crystal  space group  method  remark  result
ordered Hg0.5Cd0.5S  Pna2_1  r2SCAN+rVV10  -  maximum phonon frequency 298 cm^-1; ω_LO,max at Γ 298 cm^-1; mean phonon frequency 161 cm^-1; equivalent Debye temperature for the first phonon frequency moment 309 K; width of the largest phonon bandgap 81 cm^-1; vibrational energy at 0 K 30.0 meV per atom
Sr2MgAs2  Cmc21  r2SCAN+rVV10  -  maximum phonon frequency 308 cm^-1; ω_LO,max at Γ 308 cm^-1; mean phonon frequency 147 cm^-1; equivalent Debye temperature for the first phonon frequency moment 282 K; width of the largest phonon bandgap 23 cm^-1; vibrational energy at 0 K 27.3 meV per atom
ordered Cs0.5Li0.5Br  P4/nmm  r2SCAN+rVV10  -  maximum phonon frequency 374 cm^-1; ω_LO,max at Γ 374 cm^-1; mean phonon frequency 119 cm^-1; equivalent Debye temperature for the first phonon frequency moment 229 K; width of the largest phonon bandgap 58 cm^-1; vibrational energy at 0 K 22.2 meV per atom
NiAs-type chromium monotelluride  -  DFT-r2SCAN  -  maximum phonon frequency 204 cm^-1; mean phonon frequency 119 cm^-1; equivalent Debye temperature for the first phonon frequency moment 228 K; width of the largest phonon bandgap 0 cm^-1; vibrational energy at 0 K 22.1 meV per atom; specific heat capacity at constant volume c_V (T = 298 K) 0.269 J/(g K)
Ba2HI2F  P-4m2  r2SCAN+rVV10  -  maximum phonon frequency 848 cm^-1; ω_LO,max at Γ 848 cm^-1; mean phonon frequency 218 cm^-1; equivalent Debye temperature for the first phonon frequency moment 418 K; width of the largest phonon bandgap 484 cm^-1; vibrational energy at 0 K 40.6 meV per atom
BiCaO3  R3  DFT-r2SCAN  -  maximum phonon frequency 597 cm^-1; ω_LO,max at Γ 594 cm^-1; mean phonon frequency 286 cm^-1; equivalent Debye temperature for the first phonon frequency moment 549 K; width of the largest phonon bandgap 41 cm^-1; vibrational energy at 0 K 53.2 meV per atom
AuLaSrTe3  Pnma  r2SCAN+rVV10  -  maximum phonon frequency 163 cm^-1; ω_LO,max at Γ 163 cm^-1; mean phonon frequency 90 cm^-1; equivalent Debye temperature for the first phonon frequency moment 172 K; width of the largest phonon bandgap 0 cm^-1; vibrational energy at 0 K 16.7 meV per atom
Y2Zr2O7  C2/m  DFT-r2SCAN  -  maximum phonon frequency 909 cm^-1; ω_LO,max at Γ 909 cm^-1; mean phonon frequency 336 cm^-1; equivalent Debye temperature for the first phonon frequency moment 644 K; width of the largest phonon bandgap 68 cm^-1; vibrational energy at 0 K 62.5 meV per atom
Ga3In2As3S3  Pmm2  r2SCAN+rVV10  -  maximum phonon frequency 390 cm^-1; ω_LO,max at Γ 390 cm^-1; mean phonon frequency 187 cm^-1; equivalent Debye temperature for the first phonon frequency moment 359 K; width of the largest phonon bandgap 6 cm^-1; vibrational energy at 0 K 34.8 meV per atom
ordered W0.25Mo0.75Se2  P-6m2  r2SCAN+rVV10  -  maximum phonon frequency 355 cm^-1; mean phonon frequency 201 cm^-1; equivalent Debye temperature for the first phonon frequency moment 385 K; width of the largest phonon bandgap 0 cm^-1; vibrational energy at 0 K 37.3 meV per atom; specific heat capacity at constant volume c_V (T = 298 K) 0.249 J/(g K)
CuYSe2  P3m1  DFT-r2SCAN  -  maximum phonon frequency 249 cm^-1; ω_LO,max at Γ 246 cm^-1; mean phonon frequency 137 cm^-1; equivalent Debye temperature for the first phonon frequency moment 263 K; width of the largest phonon bandgap 0 cm^-1; vibrational energy at 0 K 25.5 meV per atom
Zn4KAsP2  R-3m  DFT-r2SCAN  -  maximum phonon frequency 336 cm^-1; ω_LO,max at Γ 335 cm^-1; mean phonon frequency 163 cm^-1; equivalent Debye temperature for the first phonon frequency moment 312 K; width of the largest phonon bandgap 80 cm^-1; vibrational energy at 0 K 30.3 meV per atom
Bi2GeSe4  R-3m  r2SCAN+rVV10  -  maximum phonon frequency 188 cm^-1; mean phonon frequency 101 cm^-1; equivalent Debye temperature for the first phonon frequency moment 194 K; width of the largest phonon bandgap 0 cm^-1; vibrational energy at 0 K 18.8 meV per atom; specific heat capacity at constant volume c_V (T = 298 K) 0.212 J/(g K)
Ga2Hf5N3  R-3m  DFT-r2SCAN  -  maximum phonon frequency 557 cm^-1; mean phonon frequency 251 cm^-1; equivalent Debye temperature for the first phonon frequency moment 482 K; width of the largest phonon bandgap 228 cm^-1; vibrational energy at 0 K 46.7 meV per atom; specific heat capacity at constant volume c_V (T = 298 K) 0.199 J/(g K)
MnCa5S6  C2/m  DFT-r2SCAN  -  maximum phonon frequency 344 cm^-1; ω_LO,max at Γ 344 cm^-1; mean phonon frequency 195 cm^-1; equivalent Debye temperature for the first phonon frequency moment 375 K; width of the largest phonon bandgap 0 cm^-1; vibrational energy at 0 K 36.3 meV per atom
SrH4P2O6  P-1  r2SCAN+rVV10  -  maximum phonon frequency 3301 cm^-1; ω_LO,max at Γ 3301 cm^-1; mean phonon frequency 791 cm^-1; equivalent Debye temperature for the first phonon frequency moment 1518 K; width of the largest phonon bandgap 1187 cm^-1; vibrational energy at 0 K 147.2 meV per atom
AlNaRb2As2  Ibam  r2SCAN+rVV10  -  maximum phonon frequency 334 cm^-1; mean phonon frequency 143 cm^-1; equivalent Debye temperature for the first phonon frequency moment 275 K; width of the largest phonon bandgap 29 cm^-1; vibrational energy at 0 K 26.7 meV per atom; specific heat capacity at constant volume c_V (T = 298 K) 0.384 J/(g K)
IrNd3O7  Pm  DFT-r2SCAN  has imaginary modes; may be too low, without LO-TO splitting  maximum phonon frequency 694 cm^-1
rubidium perbromate (RbBrO4)  Pnma  DFT-r2SCAN  -  maximum phonon frequency 932 cm^-1; ω_LO,max at Γ 932 cm^-1; mean phonon frequency 337 cm^-1; equivalent Debye temperature for the first phonon frequency moment 647 K; width of the largest phonon bandgap 392 cm^-1; vibrational energy at 0 K 62.7 meV per atom
TaAg3Ca2O6  C2/m  DFT-r2SCAN  -  maximum phonon frequency 761 cm^-1; mean phonon frequency 295 cm^-1; equivalent Debye temperature for the first phonon frequency moment 565 K; width of the largest phonon bandgap 50 cm^-1; vibrational energy at 0 K 54.8 meV per atom; specific heat capacity at constant volume c_V (T = 298 K) 0.359 J/(g K)
silver indium tungstate (AgInW2O8)  P2/c  DFT-r2SCAN  -  maximum phonon frequency 947 cm^-1; mean phonon frequency 363 cm^-1; equivalent Debye temperature for the first phonon frequency moment 696 K; width of the largest phonon bandgap 83 cm^-1; vibrational energy at 0 K 67.4 meV per atom; specific heat capacity at constant volume c_V (T = 298 K) 0.315 J/(g K)
Cr4GeS8  F-43m  DFT-r2SCAN  may be too low, without LO-TO splitting  maximum phonon frequency 395 cm^-1
Sn7Te10  R-3m  r2SCAN+rVV10  -  maximum phonon frequency 169 cm^-1; mean phonon frequency 91 cm^-1; equivalent Debye temperature for the first phonon frequency moment 175 K; width of the largest phonon bandgap 0 cm^-1; vibrational energy at 0 K 17.0 meV per atom; specific heat capacity at constant volume c_V (T = 298 K) 0.198 J/(g K)
AgGaSnS4  I-4  r2SCAN+rVV10  -  maximum phonon frequency 380 cm^-1; ω_LO,max at Γ 380 cm^-1; mean phonon frequency 200 cm^-1; equivalent Debye temperature for the first phonon frequency moment 385 K; width of the largest phonon bandgap 69 cm^-1; vibrational energy at 0 K 37.3 meV per atom